First-principles data

When N on O's site next to interstitial Cu in monoclinic HfO2 in P21/c (charge -1, spin 1/2, on the O site with 4 Hf at a mean 2.20 Å, about C1 symmetry, nucleus: Cu with 3 O at 1.97 to 2.24 Å, 1 N at 2.11 Å and 6 Hf at 2.63 to 2.82 Å, part of the defect and with the most spin) is calculated with DD-PBE0 on HSE06 geometries (remark: transition-metal guests' couplings missed their lab check; this charge is never the stable one), the isotropic ⁶³Cu HFCC is 1668 MHz and the ⁶³Cu anisotropic hyperfine constant b (A∥ = a + 2b) is 47.0 MHz.